formula; symmetry; system; theory; remark; result; experiment
V3C; No. 182; -; r2SCAN meta-GGA; -; magnetization M 0.00 μB/atom; -
Ir2AlO6; No. 136; -; r2SCAN meta-GGA; -; E_form -1.58 eV/atom; -
wurtzite zinc telluride; -; -; r2SCAN+rVV10; -; "density ρ 5.68 g cm⁻³; energy above the convex hull of competing phases 6 meV per atom; atomization energy per atom 2.60 eV/atom"; "ZnTe (F-43m): cohesive energy = 109 kcal/mol; ZnTe (cubic, F-43m): density = 5.636 g/cm³ (single crystal, 298 K)"
BaSr2Y2Cu2PtO10; Cm; -; r2SCAN+U; -; cell volume per atom 13.8 Å³/atom; -
SnGa4S7; No. 31; -; r2SCAN meta-GGA; -; magnetization M 0.00 μB/atom; -
SnAgDy; No. 186; -; r2SCAN meta-GGA; 4f moments left out; magnetization M 0.00 μB/atom; -
Cr5S8; No. 12; -; r2SCAN meta-GGA; -; bulk modulus K 70 GPa; -
NbBi6O12; No. 148; -; r2SCAN meta-GGA; -; "density ρ 8.78 g cm⁻³; energy above the convex hull of competing phases 47 meV per atom; atomization energy per atom 4.39 eV/atom; N(E_F) 0.50 per eV per atom"; -
Ni2CaGe2; No. 139; -; r2SCAN+DMFT at 600 K with a fixed double counting, paramagnetic; -; "DMFT gap in the paramagnetic phase 0.0 eV; DMFT mass enhancement 1.20; DMFT Sommerfeld coefficient per mole of formula units 7.8 mJ/(mol K²); maximum instantaneous local moment along a single axis (DMFT) 0.98 Bohr magnetons; maximum persistent local magnetic moment along one axis in the paramagnetic state (DMFT) 0.10 Bohr magnetons"; -
CrCu6O8; No. 12; -; r2SCAN+U; not an altermagnet; "current spin polarization along the optimal direction 0.00 %; maximum altermagnetic spin splitting 0.00 eV; mean altermagnetic spin-splitting energy ⟨ΔE⟩ 0.000 eV"; -
Mn11Cu7O24; No. 1; -; r2SCAN+U; -; cell volume per atom 10.4 Å³/atom; -
silver orthothiophosphate; No. 121; (001) surface plane; r2SCAN meta-GGA; may be polar; surface energy per unit area 0.82 J/m²; -